First-principles data

According to r2SCAN, one additional B atom incorporated in an amorphous Ti₄₂Si₈N₅₀ matrix (in one cell, at the most stable site, with nearby atoms N 1.50, N 1.50, Si 2.10, Ti 2.40, Ti 2.81, Ti 2.96, Ti 2.97 Å away) (remark: a learned potential made the glass) has a ν_min of the three B modes (host fixed) of 410 cm-1, a frequency of the second-lowest of the three boron vibrational modes with the host held fixed of 730 cm-1 and a B vibrational frequency (frozen host, highest of three modes) of 769 cm-1. According to rev-vdW-DF2, the reaction Ni(iPr-dad)2* → Ni(iPr-dad)* + iPr-dad* on Ni/Si-terminated NiSi(111) precovered with 3.9 I per nm² (1.54 nm² cell, iPr-dad: 1,4-diisopropyl-1,4-diazabutadiene) (remark: this method missed its lab check on clean surfaces' barriers; a lower path may have been missed) has a forward activation barrier from the adsorbed reactant of 0.95 eV. At the r2SCAN+rVV10 level, one Br atom on free-standing monolayer 1H-WS2 with two S vacancies, one in each face and as close as they can be (at the transition state for passing through) (remark: bonds of the sheet break open; new bonds form within the sheet; an electronic state is unsure) shows a harmonic frequency of the adsorbate's highest mode (frozen substrate) of 264 cm-1 and a harmonic vib. freq. of the guest (2nd highest, frozen host) of 263 cm-1. At the r2SCAN level, an In atom (bonded to 5 O; to 6 O without the defect; 2.33 Å from the defect) at an O vacancy (charge +2; the missing O was bonded to 2 In and 2 Zn; nearest metals Zn at 2.3 Å, In at 2.3 Å, In at 2.3 Å, Zn at 2.8 Å and Zn at 3.2 Å) in amorphous In-Ga-Zn oxide (In:Ga:Zn = 1:1:2) (remark: such values missed their lab check, which had only other elements; a learned potential made the glass) shows a ¹¹⁵In quadrupolar coupling constant C_Q of 248 MHz and a ηQ of 0.37. According to r2SCAN molecular dynamics, the F recoil in AlF₃ (α-AlF₃, CN 2 (Al), 176-atom box at 0 K, [0.7 0.3 -1 0.95] recoil 28° from the nearest neighbour bond, impact parameter 0.8 Å on the F atom 5.0 Å away along the path) (remark: not checked against measurements; from the kinematics of one head-on collision with a free atom) has an E_min of H ions to transfer Ed (any surviving defect) of 214 eV, an E_min of He ions to transfer Ed (any surviving defect) of 71.3 eV, an E_min of B ions to transfer Ed (any surviving defect) of 44.3 eV, an E_min of F ions to transfer Ed (any surviving defect) of 41.0 eV, an E_min of Ar ions to transfer Ed (any surviving defect) of 46.9 eV and an E_min of As ions to transfer Ed (any surviving defect) of 63.5 eV. At the ωB97M-V//ωB97X-D3(BJ) level, the reaction of Co(CH₂CHCH₂)(CO)₃ with H₂O₂ to form Co(OOH)(CO)₃ and CH₃CHCH₂ in the gas phase shows an Eckart tunneling correction factor at 100 °C for the highest transition state on the triplet path of 3.4, an Eckart tunneling correction factor at 200 °C for the highest transition state on the triplet path of 2, an Eckart tunneling correction factor at 300 °C for the highest transition state on the triplet path of 1.6 and an Eckart tunneling correction factor at 400 °C for the highest transition state on the triplet path of 1.4. According to HISS, the Al₂O₃/4H-SiC(0001) interface with one nearby Si atom replaced by C (0.6 Å from the Al₂O₃/4H-SiC(000-1) interface (C face, interface 2), on the SiC side, site bonded to 4 C) (remark: one site in one model; shallow levels aren't counted; includes a wider rearrangement of the stack) has a stable charge state q at EF = EV (4H-SiC) of 2 e and a most stable charge state when EF lies at the CBM of 4H-SiC of -2 e. At the ωB97X-D3(BJ) level, the transition state of the gas-phase abstraction Ta((CH3)3CN)(N(CH3)2)3 + OH → Ta(CH3C(CH2)(CH3)N)(N(CH3)2)3 + H2O (via the spin-doublet route) shows an imaginary-mode wavenumber (magnitude) of 1005 cm-1, a Hirshfeld fragment charge (first reactant) of 0.13 e and a sum of atomic spin populations over the first reactant of 0.40. According to optB88-vdW on rev-vdW-DF2 geometries, an ordered monolayer of the carboxylic acid C7H6O2 (R-COOH → RCOO* + H*, R = phenyl, H* on a surface anion) on bare tetragonal SrTiO3(001), SrO-ended (remark: this kind of calculation missed its lab check) has a surface coverage that minimizes the energy per molecule (out of 2.2, 3.3 and 4.95) of 2.20 molecules/nm². At the optB88-vdW//rev-vdW-DF2 level, CHOH* on hfac-precovered Rh(111) (1.3 hfac/nm²) (1.57 nm² cell, hfac: hexafluoroacetylacetonate) (remark: the same calculation in rev-vdW-DF2 missed its lab check on clean surfaces; the clean surface's cell may differ in width) shows a ΔE_ads relative to the clean surface (positive = weaker adsorption) of -0.24 eV. According to r2SCAN, F-43m InP containing 6.1×10²⁰ cm⁻³ of Al_In defects (3.12% of In sites) (neutral dopants in a periodic supercell, lattice constants fixed at the undoped r2SCAN+rVV10 values, without SOC) (remark: not checked against measurements) has a number of free charge carriers in the host bands per impurity atom of 0.00. At the RPBE on r2SCAN geometries level, Sc diffusion via vacancies in tetragonal Nb₄N₃ in I4/mmm (substitutional on the Nb site, paired with V_Nb) (remark: not checked against measurements; activation energies built on it missed their lab check) shows a migration energy in the (001) plane of 3.42 eV, an upper bound on the 3D migration barrier of 4.20 eV and a highest saddle-point energy for solute jumps, relative to the most stable solute–vacancy pair of 3.42 eV. At the binary-encounter-Bethe (BEB) theory on G0W0 levels//ωB97X-D3(BJ) level, gaseous In(vinyl)2 (name: divinylindium) (remark: not checked against measurements) shows a Maxwellian-averaged ionization rate coefficient at an electron temperature of 2 eV of 9e-16 m³/s, a Maxwellian-averaged ionization rate coefficient at an electron temperature of 3 eV of 5.3e-15 m³/s, a Maxwellian-averaged ionization rate coefficient at an electron temperature of 5 eV of 2.8e-14 m³/s and a Maxwellian-averaged ionization rate coefficient at an electron temperature of 10 eV of 1.2e-13 m³/s. According to r2SCAN, Fe on the Ga site adjacent to a N interstitial in α-GaN (energetically preferred configuration in each charge state) (remark: not checked against measurements) has a min eig(Pij), elastic dipole tensor, q = +1, EF − E_VBM = 0 (positive for expansion) of 8.6 eV, an intermediate principal component of the defect elastic dipole in charge state +1, Fermi energy at the valence-band maximum, positive for a defect that expands the host of 12.0 eV and a P_max(q = +1, EF = E_VBM), largest eigenvalue of the elastic dipole tensor (positive = expansion) of 20.8 eV. At the PBEsol on r2SCAN geometries level, one impact of a neutral 5 eV F atom on non-crystalline SiO₂ with F, in reconstructed form (at normal incidence, lateral offsets 0.56 Å from F (1.4 Å down from the top) and 0.92 Å from Si (2.3 Å down from the top), surface at 0 K, at F_max on the projectile) (remark: not checked against measurements; one trajectory, not a mean; a learned potential made the glass) shows an E_pot relative to the resting slab plus the isolated projectile of 1.80 eV. At the RPBE level, a Si dangling bond (backed by three Si, a centre of the Pb family) near the interface of SiO₂/Si(110) interface (0.8 Å into the Si from interface 2, total charge 0, reaction: Si• + H2 → Si-H + H) (remark: one path at one site in one model; the same calculation in HSE06 missed its lab check) shows a reaction energy for infinitely separated reactants and products of 1.48 eV. At the r2SCAN ΔSCF on r2SCAN+rVV10 geometries level, a surface Al atom (bonded to 5 O, and to N of the adsorbate; 1.8 Å below the adsorbate-free surface's top heavy atom) beside intact adsorbed W(NtBu)2(NMe2)2 on Al₂O₃ (amorphous, 7.2 surface OH per nm²) (adsorbed at a surface density of 0.45 × 10¹⁴ per cm²) (remark: its lab check passed, but had no case like this; one small patch, and a learned potential made the glass; the surface is metastable, as it has a lower form; its calibration, in a metal, may not carry over; at best metastable, as a reacted form is lower) shows an Al 2p3/2 core ionization energy (relative to the vacuum level of the surface with no adsorbate, calibrated using one experimental peak) of 79.42 eV. According to BEEF-vdW + harmonic transition-state theory on rescaled rev-vdW-DF2 geometries and vibrations, H penetration into MnP-type RhSi through its Si-terminated (011) surface (axes b < a < c, the most weakly bound atom of an adsorbed layer of 10.1 H atoms/nm² (8 per cell), with the others left on the surface, from its most stable site up to 2.15 Å deep to that 2.15 to 4.3 Å deep, no tunneling) (remark: not checked against measurements) has a log₁₀ rate constant (s⁻¹) at 200 °C of 7.8, a log₁₀ rate constant (s⁻¹) at 300 °C of 8.8 and a log₁₀ rate constant (s⁻¹) at 400 °C of 9.4. At the optB86b-vdW on r2SCAN geometries level, Ca migration by the vacancy mechanism in HfB2 in P6/mmm (on Hf's site, paired with a vacancy of Hf) (remark: not checked against measurements; may not be converged with the cell's size) shows a solute–vacancy binding energy (positive = attractive) of -0.36 eV. According to r2SCAN, wurtzite GaN co-doped with Zn (4.17% of cation sites) and Sn (4.17% of cation sites) (zero stress, single Ga₄₄Zn₂Sn₂N₄₈ SQS, homogeneous polarization switching via the nonpolar h-BN-like phase) (remark: not checked against measurements) has a polarization switching barrier of 467.5 meV per formula unit, an energy of the switched state referenced to the as-built state, dopants staying on the same sites of 1.2 meV per formula unit and a spontaneous polarization Ps (half the switched charge along c) of 132.0 μC/cm². At the r2SCAN+rVV10 on rescaled r2SCAN geometries level, the bound vacancy–sulfur pair in cubic W in Pm-3n (S in V_W at the preferred W site, CN = 8 W, vacancy cost included, S from S₂(g)) (remark: not checked against measurements) shows a solution energy without ZPE correction of 1.36 eV and a solution energy including r2SCAN zero-point energy of 1.39 eV. According to r2SCAN+rVV10, the reaction 1/2 H2(g) → H(surface) on initially bare Si0.5Ge0.5(100), with buckled dimers (p(2×2)), after adsorbing 3.3 H per nm² (1.23 nm² cell) (remark: this method missed its lab check on metals; one random arrangement of the alloy) has an average ΔE of reaction over the coverage range from zero to the present coverage of -0.83 eV and a ΔEr averaged over the coverage interval starting at 1.6 nm⁻² and ending at this coverage of -0.85 eV. According to PBEsol on HSE06 geometries, P on the Si site adjacent to the C vacancy in zincblende SiC (3C structure, spin-1/2 center with net charge 0 and roughly Cs symmetry) (remark: another electronic state than HSE06's) has a total net spin on carbon atoms of 0.27 electrons, a total net spin on phosphorus atoms of 0.01 electrons and a total net spin on silicon atoms of 0.72 electrons. At the HSE06 on r2SCAN geometries level, an In atom (bonded to 5 O; to 6 O without the defect; 2.49 Å from the defect) at an O vacancy (charge +2; the missing O was bonded to 2 In and 2 Zn; nearest metals Zn at 2.2 Å, In at 2.5 Å, Zn at 2.6 Å, In at 2.6 Å and Zn at 3.3 Å) in amorphous In-Zn oxide (In:Zn = 1:2) (remark: such values missed their lab check, which had only other elements; a learned potential made the glass) shows a ¹¹⁵In quadrupolar coupling constant C_Q of 264 MHz.